Simulation summary

At the optB88-vdW//r2SCAN+rVV10 level, the reaction O-[C5H13O2Si]* + Hf(NMe2)4 → O-Hf(NMe2)3* + [C5H13O2Si]NMe2* (Hf(NMe2)4 = tetrakis(dimethylamido)hafnium) at a full inhibitor layer of trimethoxy(propyl)silane (bound by Si(nPr)(OMe)3 + H* → SiC5H13O2* + CH4O; 2.3 per nm²), less one molecule per cell, on hydroxylated monoclinic ZrO₂ (1̄11) surface with a bridging OH density of 4.5 nm⁻² (lateral cell area: 1.33 nm²) (remark: not checked against measurements) shows a ΔEr for forming the adsorbed products from the non-interacting reactants of -0.27 eV.

According to r2SCAN with HSE06 band edges, silicon on the niobium site in B-diniobium pentoxide (remark: the host's gap is unsure; the carriers probably lie mostly on the host's atoms; this method missed its lab check) has a (3+/−) CTL above the VBM of 1.53 eV and a (3+/−) CTL below the CBM of 2.53 eV.

According to HSE06+D3(BJ)//r2SCAN+rVV10, an adsorbed Ni2 cluster on the basal plane of monolayer 1T-HfS₂ (lowest-lying isomer found, unreacted with the support) (remark: the same calculation in r2SCAN+rVV10 missed its lab check) has an energy gain per atom on clustering of isolated adatoms (positive if clustering is favorable) of -0.44 eV, an E_detach (one atom to an isolated adatom) of -0.88 eV and an E_bind per atom, free-atom reference (positive = stable) of 2.91 eV.

According to r²SCAN, fcc gold bicrystal with a Σ3 [11̄0] asymmetric tilt boundary joining (557̄) and (1̄1̄3) planes (remark: not checked against measurements) has a work of cohesion of the perfect crystal across the grain-boundary planes of 1.98 J m⁻².

According to PBE0-D3(BJ), gaseous Ti(SiCl3)Cl3 has a Ti-Si bond length (central atom to ligand) of 2.553 Å, a Ti-Cl bond length (central atom to ligand) of 2.160 Å, an IAO atomic charge at the Ti centre of 1.06 e and a Bader partial charge on the Ti centre of 1.83 e.

According to DFT-LDA, tetragonal (P42/nmc) ZrO2 with Sr on 9.38% of the cation sites and compensating vacancies on 4.69% of the O sites (stress-free, one quasi-random Zr29Sr3O61 cell) (remark: not checked against measurements; the tetragonal cell is distorted, and is tetragonal only on average; the cell is held, and may deform if free; nearer to cubic than to tetragonal) has an average ion-clamped dielectric constant ε∞ of 5.32.

At the LDA on r2SCAN geometries level, the intrinsic stacking fault (ISF) on (111) in elemental ruthenium (Ru) (Fm3̄m) shows a planar fault energy of -602 mJ/m².

At the GGA-PBEsol level, a single Ru adatom on Cu(111) with a quarter monolayer of O (remark: the same calculation in r2SCAN+rVV10 missed its lab check on metal adatoms; the adatom is metastable, as it's lower once it enters or rearranges the surface; the added element's arrangement is assumed) shows an adsorption energy relative to the free atom (negative = bound) of -6.038 eV.